When inward diffusion of H at the Pt(111) surface (the most weakly bound atom of an adsorbed layer of 14.8 H atoms/nm² (7 per cell), with the others left on the surface, from its most stable site up to 2.15 Å deep to that 2.15 to 4.3 Å deep) is calculated with rev-vdW-DF2 (remark: not checked against measurements), the overall classical barrier height (ZPE excluded) is 0.22 eV, the barrier zero-point correction ΔZPE is 0.03 eV and the pre-exponential factor at 300 °C is 7.5e+12 s⁻¹.
We ran PBEsol on HSE06 geometries on Sn on Zn's site next to a vacancy of Zn in wurtzite ZnO (P63mc) (charge +2, spin 1, about Cs symmetry, nucleus: Sn with 5 O at 1.93 to 2.33 Å, part of the defect, 4.42 Å from the atom with the most spin) and found that its Voronoi spin population of the atom is -0.001 electrons.
When W at the Ru(0001)/bilayer graphene coincidence interface (1 solute per 0.82 nm², 13:16 surface-cell coincidence, twist 13.9°, graphene strain -1% and -1%) is calculated with RPBE+D4 (remark: the same calculation in r2SCAN missed its lab check; an idealized interface, with no sites tried inside the graphene), the change in work of separation per solute atom (Rice-Wang model, solute left on the graphene surface, negative for embrittlement) is 8.60 eV.
When the contact between (111)-oriented fcc Cu and (110)-oriented CsCl-type IrAl (from bottom to top, interface supercell of 12:5 surface cells, strain no more than 1.7%, close-packed rows 5° off those of the crystal before) is calculated with RPBE (remark: the same calculation in r2SCAN missed its lab check; an idealized interface), the W_adh, IrAl on Cu is 2.43 J m⁻².
We ran transition-state theory on rev-vdW-DF2//r²SCAN+rVV10 on the reaction Hf(NO3)4 → HfN4O12* (with its ring open) at a full inhibitor layer of acetic acid (bound by AcOH → C2H3O2* + ½ H2; 7.4 per nm²) on clean W(110) surface (10 Pa gas pressure, 1.48 nm² cell) (remark: not checked against measurements; a higher saddle may lie on the way; an unconfirmed saddle; its electronic state is in doubt; other bonds change too; the inhibitors move aside, over an unknown barrier; with estimated vibrations) and found that its base-10 logarithm of the reverse rate coefficient in s⁻¹ at 250 °C is -4.4 and its log10 of the reactive uptake coefficient at 250 °C is -3.3.
We ran ωB97M-V//ωB97X-D3(BJ) on the gas-phase dissociative electron attachment e⁻ + TiCp(NMe2)3 → Ti(NMe2)3⁻ + Cp (remark: not checked against measurements; a ground state's spin is unsure) and found that its thermodynamic threshold energy at 0 K is 3.23 eV.
We ran PBEsol + Kubo-Greenwood on randomly placed interstitial H atoms in Al3Sc (Pm-3m) (5.8 per 100 lattice sites, begun on the site that a DFT search chose, atoms at rest, averaged over directions) (remark: not checked against measurements; the extrapolation to zero broadening is over 20% unsure; the interstitials may not be on their most stable site; another site could change it twofold or more) and found that its electrical resistivity in the T → 0 limit is 10.1 uOhm cm and its specific residual resistivity of the defects ρ_0/c is 1.8 μΩ cm per % of sites.
When gaseous CBrI⁺ (doublet, cation of: bromoiodomethylene) is calculated with ωB97X-D3(BJ), the harmonic frequency ω_1 (of 3 modes, lowest first) is 180 cm^-1, the harmonic frequency ω_2 (of 3 modes, lowest first) is 499 cm^-1 and the harmonic frequency ω_3 (of 3 modes, lowest first) is 1046 cm^-1.
We ran r²SCAN+rVV10 on a surface Co atom (bonded to 9 Co, and to C of the adsorbate; 0.1 Å above the adsorbate-free surface's top heavy atom; one of 3 alike) beside reacted GaEt3 (split into C4H10Ga (on Co) and C2H5 (on Co)) on clean Co(0001) surface (adsorption density 1.19 nm⁻²) (remark: other products may be lower) and found that its shortest Co–Co bond length is 2.42 Å, its maximum Co–Co bond length is 2.51 Å and its bond length between surface Co and adsorbate C is 2.17 Å.
When the isolated neutral Sc–Au diatomic system (minimum-energy electronic state among those found) is calculated with scalar-relativistic r²SCAN, the E_HOMO at R = 2.2 Å is -3.14 eV.
When interstitial oxygen within the layer of free-standing single-layer 2H-MoTe2 is calculated with HSE (remark: such sites, shapes and spins missed their lab check), the μ_spin, net, at charge -1 is 1 Bohr magnetons, the d(O–Mo) to the nearest neighbour at q = -1 is 2.09 Å and the Q_B(O) at q = -1 is -1.20 e.
When (O2)_i in amorphous In–Ga–Zn–O (In:Ga:Zn = 3:1:2) (at a site beside a void where it rests at charge 0 as a triplet O2 molecule, with O bonded to Zn at 2.48 Å, and O bonded to In at 2.46 Å, Fermi level at the conduction band minimum, against O2 gas) is calculated with r²SCAN (remark: a learned potential made the glass; not checked against measurements, and a related check on crystals missed; without dispersion; one site in one model), the E_form, charge state 0 is 1.30 eV, the E_form, charge state -1 is 0.76 eV and the E_form, charge state -2 is 0.44 eV.
When a C atom (bonded to 3 H and N; one of 8 alike) of intact adsorbed Hf(NMe2)4 on clean β-Si3N4(0001) surface (adsorption density 0.67 nm⁻²) is calculated with HSE06 ΔSCF on r²SCAN+rVV10 geometries (remark: its lab check passed, but had no case like this; the surface is metastable, as it has a lower form; partly dissociated, with a bond stretched by over 18%), the carbon 1s ionisation energy referred to the adsorbate-free surface's vacuum level after calibration against a single measured line is 291.23 eV.
We ran rev-vdW-DF2 on an ordered monolayer of the amine C6H7N (R-NH2 → RNH2*, R = phenyl) on bare (001)-oriented monoclinic HfO2 surface (grafting density 3.79 molecules/nm², 2 per simulation cell) (remark: this kind of calculation missed its lab check; such tilts were far too large) and found that its average tail tilt angle from the surface normal is 35 degrees.
When tetragonal (P42/nmc) Hf0.5Zr0.5O2 with Sr on 9.38% of the cation sites and compensating vacancies on 4.69% of the O sites (stress-free, one quasi-random Zr15Hf14Sr3O61 cell) is calculated with DFT-LDA (remark: the same calculation in r2SCAN+rVV10 missed its lab check; the tetragonal cell is distorted, and is tetragonal only on average; nearer to cubic than to tetragonal), the relative energy with respect to the ferroelectric Pca2_1 phase is -61.8 meV per formula unit.
We ran B2GP-PLYP-D3(BJ)//ωB97X-D3(BJ) on gaseous WCpH2⁻ (triplet, anion of: (cyclopentadienyl)dihydridotungsten) and found that its E_elec(S = 2) − E_elec(S = 1) is 0.30 eV.
We ran r²SCAN on an In atom (bonded to 5 O; to 6 O without the defect; 2.53 Å from the defect) at an O vacancy holding two H (charge 0; as two H on metals; the missing O was bonded to 2 In and 2 Ga; nearest metals Ga at 1.8 Å, In at 2.1 Å, Ga at 2.4 Å, In at 2.5 Å and In at 3.6 Å) in amorphous InGaZnO4 (cooled at 270 K/ps) (remark: not checked against measurements; a learned potential made the glass; with the core hole its sign may differ) and found that its In 1s XPS binding energy shift (initial-state approximation) referenced to the mean of all In sites in the defect-free film is 0.60 eV and its In 1s BE shift (initial state only, same atom, defective minus pristine) is 0.27 eV.
When the reaction PhEt* + O* → cyclo[C(CH2CH2)CHCHCHCHCH]* + OH* on Ru(10-15) (PhEt: ethylbenzene) is calculated with rev-vdW-DF2 (remark: not checked against measurements), the reaction energy with each species adsorbed separately is 0.04 eV.
When a W dopant on an Al site in wurtzite AlN (P63mc, No. 186) (charge state +1, 2 unpaired electrons, free-carrier scattering neglected, defect concentration 1 × 10²⁰ cm⁻³) is calculated with r²SCAN + T-matrix and Boltzmann transport (remark: this method missed its lab check on dopants that give free carriers; leaves out scattering by the defect's spin or reorientation), the average defect scattering rate of 2 THz phonons from mass contrast alone is 7.1 ns⁻¹, the average defect scattering rate of 3 THz phonons from mass contrast alone is 120 ns⁻¹, the average defect scattering rate of 4 THz phonons from mass contrast alone is 550 ns⁻¹, the average defect scattering rate of 6 THz phonons from mass contrast alone is 89 ns⁻¹, the average defect scattering rate of 8 THz phonons from mass contrast alone is 56 ns⁻¹ and the average defect scattering rate of 12 THz phonons from mass contrast alone is 76 ns⁻¹.
We ran r²SCAN+rVV10 on an isolated slab with 6 metal-atom layers built from bulk ferroelectric Pca21 ZrO2 in the (100) orientation (polar axis along c, 2 O replaced by NH on each surface per 26 Å² cell) (remark: not checked against measurements) and found that its mean cation–anion bond length in cation layer 1 (numbered from the surface, average of the two faces) is 2.081 Å, its mean cation–anion bond length in cation layer 2 (numbered from the surface, average of the two faces) is 2.145 Å and its mean cation–anion bond length in cation layer 3 (numbered from the surface, average of the two faces) is 2.142 Å.
We ran RPBE on the Σ93 (825)[11-2] symmetric tilt grain boundary in fcc Cu (remark: the same calculation in r2SCAN missed its lab check) and found that its specific grain boundary energy is 0.731 J m⁻².
We ran ωB97M(2)//PBE0-D3(BJ) on the gas-phase reaction Ge(NMe2)3(OiPr) → Ge(NMe2)3 + OiPr (remark: not checked against measurements) and found that its bond dissociation enthalpy at 298 K is 392.7 kJ/mol.
When the dissociation of an isolated SiO(OH)2 molecule into Si(OH)2 and O⁻ upon capture of a free electron is calculated with B2GP-PLYP-D3(BJ)//ωB97X-D3(BJ) (remark: not checked against measurements), the thermodynamic threshold energy at 0 K is 4.35 eV.
We ran scalar-relativistic MP2 on the isolated neutral O–Sb diatomic system (head-on approach along the lowest potential curve found, at the stated c.m. energy) (remark: not checked against measurements) and found that its distance of closest approach at 1000 eV is 0.4705 Å and its distance of closest approach at 3000 eV is 0.3035 Å.